DFT results

Compound & Symmetry & Theory & CIE L* & a* (CIELAB colour) & CIE b* & C*_ab \\
\hline
ScHf3Pt12 & P4/mmm & DFT (r2SCAN) & 79 & 5 & -3 & 6 \\
Y3ScGe2C & Immm & DFT (r2SCAN) & 74 & -1 & 6 & 6 \\
Sc2Co3Zn & P63/mmc & DFT (r2SCAN) & 81 & 3 & 0.00 & 3 \\
CaMg5Au6 & P2/m & DFT (r2SCAN) & 94 & 0.00 & 1 & 1 \\
AgAu5Al & P4/mmm & DFT (r2SCAN) & 92 & -1 & 15 & 16 \\
La2Rh3Cu & R-3m & DFT (r2SCAN) & 79 & 2 & 4 & 5 \\
Hf3Zn4Al2 & C2/m & DFT (r2SCAN) & 74 & 2 & 5 & 5 \\
LaNiGe3 & Cmmm & DFT (r2SCAN) & 77 & 0.00 & 8 & 8 \\
Hf2VFe3 & R-3m & DFT (r2SCAN) & 82 & -1 & 4 & 4 \\
LaPtZn & P-6m2 & DFT (r2SCAN) & 77 & 9 & 5 & 11 \\
ErPd2Si & Pnma & DFT (r2SCAN) & 78 & -1 & 5 & 5 \\
YCu3Ga4 & P4/mmm & DFT (r2SCAN) & 80 & 1 & -2 & 3 \\
Y8Sn3AsTe4 & R-3m & r2SCAN+rVV10 & 67 & -1 & 3 & 3 \\
SrMg2Au3 & Cmcm & DFT (r2SCAN) & 85 & -2 & 5 & 5 \\
Mg4ZrRh5 & P4/mmm & DFT (r2SCAN) & 77 & 1 & 3 & 3 \\
La8AgZn2 & C2/m & DFT (r2SCAN) & 87 & -2 & 3 & 4 \\